LC-ωPBE-D3(BJ)/SMD//B3LYP-D4 run on the aqueous cleavage of the Si-O bond of SiF-O at a bridgehead of the cage Si(OSiH2O)3SiH (a cluster model of SiO2) by HF2⁻, 3 further explicit waters, etchant at 1 mol/L, associative path (remark: this method missed its lab check) finished: relative Gibbs energy of the pre-reactive complex (25 °C, separated reactants as zero) = 29.5 kJ mol⁻¹, Gibbs free energy of the first transition state (Si-F bond formation) relative to the separated reactants at 25 °C = 51.7 kJ mol⁻¹, Gibbs free energy change for forming the intermediate adduct from the separated reactants at 25 °C = 20.6 kJ mol⁻¹, ΔG‡ of the second TS (Si–O scission with H transfer, 25 °C) measured from the separated reactants = 43.7 kJ mol⁻¹, G_rel of the product complex (25 °C, reference: infinitely separated reactants) = -6.1 kJ mol⁻¹